Simulation summary

## CsRbNiI5 [Imm2, orthorhombic]
PET-OMat-S (machine-learned potential) results
remark: without LO-TO splitting
highest-frequency Γ mode without LO–TO splitting: 213 cm⁻¹

## α-NbPt3
LDA results
DOS within ~0.2 eV of E_F: 0.605 states/eV per atom

## Ge2H2Cl4 [P21/c, monoclinic]
r²SCAN results
remark: doubtful
conduction-band effective mass: 2.19 m_0

## WAsS5 [C2/c]
HSE06 results
computed band-gap energy: 0.00 eV

## Pu2O2S [P-3m1], +1.6% uniaxial strain along [0001]
PBEsol results
remark: without LO-TO splitting
highest-frequency Γ mode without LO–TO splitting: 396 cm⁻¹

## Ge3Cl2Br4 [P-3m1, trigonal], biaxial ε_∥ = +1.2%, (0001) plane
r2SCAN+rVV10 results
out-of-plane strain ε_⊥ for the (0001) orientation: -1.127 %

## Zn4InAlO7 [P63/mmc, hexagonal]
r²SCAN results
computed band-gap energy: 1.77 eV

## ScHSSe [Cmc21, orthorhombic], +3% (010) biaxial strain, out-of-plane dimension fixed
rev-vdW-DF2 results
computed band-gap energy: 1.03 eV

## SbI2 [C2/m, monoclinic]
PET-OMAD-S+D3(BJ) (machine-learned potential) results
bulk modulus B: 22 GPa

## C6H5IN2 [P-1, triclinic]
r2SCAN+D3(BJ) results
remark: doubtful
directional harmonic mean hole mass ⟨1/m_h*⟩⁻¹: 3.460 m_0

## BeCd6S7 [R3, rhombohedral]
HSE06 results
computed band-gap energy: 2.45 eV

## Ca2Rh [I4/mcm, tetragonal]
HSE06 results
computed band-gap energy: 0.00 eV

## MgCo6GaC2 [Fm-3m, cubic], ε = +3% along [111], all other strain components zero
PBEsol results
avg. NN distance r_NN: 2.021 Å
minimum first-shell distance around Co: 1.870 Å
largest Co–ligand distance in the first coordination shell: 1.873 Å

## Mn2FeZn3 [P4/mmm, tetragonal]
PBEsol results
remark: not the ground state
cell volume per atom: 12.5 Å3/atom

## Pt3AgCu4 [P2/m, monoclinic]
EAM (force field) results
G_VRH: 50.40 GPa
E_VRH: 137.2 GPa
ν_VRH: 0.362
isotropic aggregate V_P: 3.937 km s⁻¹
polycrystalline transverse sound velocity: 1.833 km s⁻¹
Debye temperature from elastic wave velocities: 260.6 K

## CsNbCl6 [F-43m, cubic]
PBEsol results
formation energy per atom: -1.58 eV/atom